First-principles data

At the GGA-PBE level, a rock-salt NaI(110) slab (film thickness 4.5 Å) shows a CBM depth below vacuum of 2.3 eV. When NaI (Fm-3m) is measured, the electron affinity is 1.5 eV.
At the HSEsol level, 4H-ZnS (P63mc) shows a computed electronic band gap of 3.1 eV. When ZnS (P63mc) is measured, the band gap is 3.85 eV (4H).
According to GGA-PBE, neutral Ni_{As} in NiAsSe (P213) (24-atom supercell, elemental reference states) has a defect formation energy of 1.6 eV.
At the GGA-PBEsol level, a neutral Zn vacancy (site 2 of 4) in MgCdZn4O6 (P3m1) (36-atom cell, from the pure elements) (remark: doubtful: it includes the strain energy of another functional's geometry) shows a defect formation energy of 5.3 eV.
According to GGA-PBEsol, ordered Hg0.5Zn0.5S (P3m1) has a bulk modulus B0 of 66 GPa.
According to r²SCAN, As_{Si} (3-fold site) in ordered Si0.5Sn0.5 (Ama2) (1 out of 16) has a ΔE_sub of -0.6 eV.
At the DFT-LDA level, TaWS3Se (Pm) shows a N(E) within ~0.4 eV of EF of 0.429 states/eV per atom.
At the AM05 level, a WP2(100) slab (C2/m) (film thickness 14.8 Å) shows a N(E) within ~0.2 eV of EF of 0.404 states/eV per atom.
At the GGA-PBEsol level, a PtCo(001) slab (C2/m) (film thickness 13.3 Å) shows a N(E) within ~0.2 eV of EF of 1.179 states/eV per atom, a spin polarization P close to the Fermi level of -68.48 % and a largest on-site spin moment of 1.953 Bohr magnetons.
According to SevenNet-0+D3(BJ) (machine-learned potential), Bi3SbS2Te4 (Cm) has a bulk modulus B0 of 42 GPa.
According to HSE, a MgGeN2(11-20) slab (P3m1) (film thickness 9.6 Å) has a valence band maximum below the vacuum level of 5.6 eV.
According to HSE06@PBE, PbO (Pmn21) has a computed electronic band gap of 2.6 eV. Experimentally, PbO (phase not stated) has a band gap of 2.8 eV.